{"compound": "LuScNb2Si2", "space_group": "P21/m", "method": "DFT-PBEsol", "remark": "doubtful: the cells may differ in a second way, such as a distortion that only some of them made, so their differences needn't come from the stated change", "energy per atom referenced to the P4mm atomic arrangement [meV per atom]": -7.307}